Simulation summary

Compound; System; Theory; Remark; Quadrupole coupling C_Q of ⁶⁷Zn [MHz]
amorphous Ga-Zn oxide (Ga:Zn = 1:5); "Zn atom (bonded to 4 O; 2.99 Å from the defect) at interstitial H (charge -1; as H on metal; nearest metals Zn at 1.6 Å, Zn at 1.7 Å, Zn at 2.4 Å, Zn at 2.4 Å and Zn at 3.0 Å)"; LAK on r²SCAN geometries; "such values missed their lab check; a learned potential made the glass; usually not the lowest form at this charge"; 27.7
a-Ga-Zn-O (cation ratio Ga:Zn = 1:2); Zn atom (bonded to 4 O at 1.89 to 2.06 Å), defect-free quenched configuration #3; r²SCAN with semicore states; "such values missed their lab check; a learned potential made the glass"; -23.1